{"formula": "Heusler Ni2MnSn", "sg": "No. 225", "case": "(110) surface plane, 6.4 Å thick film", "xc": "DFT (PBE)", "net spin moment [Bohr magnetons per atom]": 1.12}
{"formula": "rock-salt PbTe", "sg": "Fm-3m", "case": "neutral Cu interstitial, 32-atom cell", "xc": "DFT (PBEsol)", "largest displacement of a host atom [Å]": 0.239}